Task: estimate the a fit to the RPA's screening (on r2SCAN's bands) result for Mg2ZnAs2 (P2_1/m).
Answer: inverse range of the screening 1.19 Å⁻¹

Q: What does r2SCAN give for Ni2PdP (Cmcm)?
A: The net moment is 0.00 μB per atom.

Q: What does r2SCANh give for Sr2MnZrO6 (Fm-3m)?
A: The net moment is 0.00 μB per atom.

Q: What does diffusion Monte Carlo on cohesion (with LDA's fixed nodes) give for bcc SF6?
A: The cohesive energy by diffusion Monte Carlo is 3.00 eV per atom.

Q: What does HSE06 give for Zn4BeS5 (I-4)?
A: The calculated least direct gap is 3.94 eV.

Task: estimate the r2SCAN+rVV10 result for the (100) face of RhPS (P2_13).
Answer: surface energy 1.61 J/m²

Q: What does PBEsol+DMFT at 600 K with a fixed double counting give for PdPt2Zn8 (Immm)?
A: The magnetic ions' share of the states at the poorer edge of the gap by DMFT, taken as 0 if there is no gap or a wide band sets it is 0.00 %.

Q: What does r2SCAN+rVV10 give for AgMg2InTe4 (I-42m)?
A: The net moment is 0.00 μB per atom.